{"compound": "ordered SrHf₀.₅Zr₀.₅O₃", "space_group": "Pmm2, No. 25", "method": "r2SCAN", "remark": "doubtful", "CBM effective mass [m0]": 0.52}